Formula, Symmetry, Method, Remark, ω_max(Γ) [cm^-1]
Cd4MgS4Te, Imm2, DFT-PBEsol, without LO-TO splitting, 338
Au4CuGa, Cmmm, DFT-HSE06, doubtful: it relaxed to a cell whose proportions differ from the given one's by over 8%; without LO-TO splitting, 168